DFT results

## short-circuited W(110)/Pca2_1-Hf$_{0.5}$Zr$_{0.5}$O$_{2}$(001)/W(110) heterostructure, 8 cation planes thick, ordered alloy, bcc W strained to fit the film, abrupt single-domain model, polarization counted from cubic fluorite, with 1/2 N added for each outermost cation at its top interface, polarized away from the top interface, at the interface that the polarization points away from
r²SCAN+rVV10 results
remark: not checked against measurements
areal density of contacts between nitrogen in the film and tungsten in the electrode: 11.4 per nm²
min. contact length (film N to electrode W): 2.00 Å
average length of interfacial contacts between N atoms of the film and W atoms of the electrode: 2.09 Å
areal density of contacts between oxygen in the film and tungsten in the electrode: 17.7 per nm²
min. contact length (film O to electrode W): 2.05 Å
average length of interfacial contacts between O atoms of the film and W atoms of the electrode: 2.16 Å

## a shorted capacitor of wurtzite Al0.75Sc0.25N (0001) between W(110) electrodes, 8 cation planes thick, ordered alloy with zigzag chains of the rarer cation, bcc W strained to fit the film, abrupt single-domain model, at the interface that the polarization points toward
r²SCAN+rVV10 results
remark: not checked against measurements; the electrode is strained by up to 6.7%
areal density of contacts between nitrogen in the film and tungsten in the electrode: 1.4 per nm²
min. contact length (film N to electrode W): 2.64 Å
average length of interfacial contacts between N atoms of the film and W atoms of the electrode: 2.64 Å
areal density of contacts between aluminum in the film and tungsten in the electrode: 19.5 per nm²
min. contact length (film Al to electrode W): 2.79 Å
average length of interfacial contacts between Al atoms of the film and W atoms of the electrode: 3.01 Å